According to HSE06, a Na_i center in cubic diamond (C) (remark: the carriers may be the host's own; a lower state may be missing; this method missed its lab check on levels) has a PL band width W(300 K) for hole capture by the 0 state of 0.72 eV.
According to HSE06, Zn on Ga's site in wurtzite GaN (space group P63mc) (remark: not checked against measurements) has an emission bandwidth at 300 K for electron capture by a center of charge 0 of 0.38 eV.
At the HSE06 level, a W_i center in cubic ZnTe (space group #216) (remark: a lower state may be missing; this method missed its lab check on levels) shows an emission bandwidth at 300 K for electron capture by a center of charge +2 of 0.22 eV.
At the HSE06 level, an As_i center in β-SiC (remark: a lower state may be missing; the guest may have taken a host atom's site; this method missed its lab check on levels) shows a PL band width W(300 K) for hole capture by the +1 state of 0.54 eV.